formula; case; functional; remark; result
substitutional zirconium on an titanium site in a-Ti42C17N41; mean of the per-site values; r2SCAN; "not checked against measurements; a learned potential made the glass; some hops differ from the host atom's; sites were chosen for an easy hop of the host's atom"; "binding energy to a neighbouring Ti vacancy (positive if they attract) 0.26 eV; activation energy of the vacancy hop relative to Ti's own (barrier difference less binding) -0.62 eV"
In on Ti's site in amorphous Ti42C17N41; mean over sites; RPBE on r2SCAN geometries; "not checked against measurements; a learned potential made the glass; some hops differ from the host atom's; sites were chosen for an easy hop of the host's atom"; binding energy to a neighbouring Ti vacancy (positive if they attract) 0.73 eV
substitutional iridium on an titanium site in a-Ti47N33O20; mean of the per-site values; r2SCAN; "not checked against measurements; a learned potential made the glass; some hops don't start from their lowest state; sites were chosen for an easy hop of the host's atom"; "binding energy to a neighbouring Ti vacancy (positive if they attract) -0.28 eV; barrier to hop into a neighbouring Ti vacancy 1.23 eV; activation energy of the vacancy hop relative to Ti's own (barrier difference less binding) 0.57 eV"
substitutional tungsten on an titanium site in a-Ti42C17N41; mean of the per-site values; r2SCAN; "not checked against measurements; a learned potential made the glass; sites were chosen for an easy hop of the host's atom"; "binding energy to a neighbouring Ti vacancy (positive if they attract) 0.11 eV; barrier to hop into a neighbouring Ti vacancy 2.13 eV; activation energy of the vacancy hop relative to Ti's own (barrier difference less binding) 0.61 eV"
Ga on Ti's site in amorphous Ti42C17N41; mean over sites; PBEsol on r2SCAN geometries; "not checked against measurements; a learned potential made the glass; some hops differ from the host atom's; sites were chosen for an easy hop of the host's atom"; binding energy to a neighbouring Ti vacancy (positive if they attract) 0.47 eV
substitutional palladium on an titanium site in a-Ti42C17N41; mean of the per-site values; r2SCAN; "not checked against measurements; a learned potential made the glass; some hops differ from the host atom's; sites were chosen for an easy hop of the host's atom"; binding energy to a neighbouring Ti vacancy (positive if they attract) -0.05 eV
substitutional yttrium on an titanium site in a-TiN; mean of the per-site values; PBEsol on r2SCAN geometries; "not checked against measurements; a learned potential made the glass; sites were chosen for an easy hop of the host's atom"; "binding energy to a neighbouring Ti vacancy (positive if they attract) 0.31 eV; barrier to hop into a neighbouring Ti vacancy 1.01 eV; activation energy of the vacancy hop relative to Ti's own (barrier difference less binding) -0.69 eV"
Mg on Ti's site in amorphous TiSi; mean over sites; RPBE on r2SCAN geometries; "not checked against measurements; a learned potential made the glass; some hops differ from the host atom's; sites were chosen for an easy hop of the host's atom"; "binding energy to a neighbouring Ti vacancy (positive if they attract) 0.20 eV; activation energy of the vacancy hop relative to Ti's own (barrier difference less binding) -0.68 eV"
substitutional niobium on an titanium site in a-Ti42C17N41; mean of the per-site values; RPBE on r2SCAN geometries; "not checked against measurements; a learned potential made the glass; sites were chosen for an easy hop of the host's atom"; "binding energy to a neighbouring Ti vacancy (positive if they attract) 0.06 eV; barrier to hop into a neighbouring Ti vacancy 1.73 eV; activation energy of the vacancy hop relative to Ti's own (barrier difference less binding) 0.34 eV"
substitutional lithium on an titanium site in a-TiN; mean of the per-site values; RPBE on r2SCAN geometries; "not checked against measurements; a learned potential made the glass; sites were chosen for an easy hop of the host's atom"; binding energy to a neighbouring Ti vacancy (positive if they attract) -0.05 eV
substitutional ruthenium on an titanium site in a-TiN; mean of the per-site values; RPBE on r2SCAN geometries; "not checked against measurements; a learned potential made the glass; only 2 sites gave a value; sites were chosen for an easy hop of the host's atom"; binding energy to a neighbouring Ti vacancy (positive if they attract) -0.05 eV
substitutional tin on an titanium site in a-Ti42C17N41; mean of the per-site values; PBEsol on r2SCAN geometries; "not checked against measurements; a learned potential made the glass; some hops differ from the host atom's; sites were chosen for an easy hop of the host's atom"; binding energy to a neighbouring Ti vacancy (positive if they attract) 0.71 eV
substitutional gold on an titanium site in a-TiN; mean of the per-site values; r2SCAN; "not checked against measurements; a learned potential made the glass; some hops differ from the host atom's; some hops don't start from their lowest state; sites were chosen for an easy hop of the host's atom"; binding energy to a neighbouring Ti vacancy (positive if they attract) -0.24 eV